{"compound": "cesium tetrafluoroaluminate", "space_group": "P-62m, No. 189", "system": "Hg replacing Al (Hg_Al), 1 out of 6", "method": "WC", "theoretical widest gap near the Fermi level [eV]": 4.741, "theoretical gap between filled and empty levels [eV]": 0.261}